BaSrPtSi [R3m], (11-20) surface, 6.4 Å film / DFT (PBEsol) / work function: 2.79 eV
NiAuIn$_2$ [P$\bar{3}$m1], (10$\bar{1}$0) face, 3.6 Å thick / DFT (PBEsol) / work function: 4.09 eV
La$_3$N$_2$S [P$\bar{3}$m1], (11$\bar{2}$0) face, 3.8 Å thick / r²SCAN+SOC / work function: 2.55 eV
Sc$_3$RhIn$_3$Sn$_2$ [P$\bar{6}$2m], (10$\bar{1}$0) face, 6.3 Å thick / HSE06 hybrid DFT / work function: 4.09 eV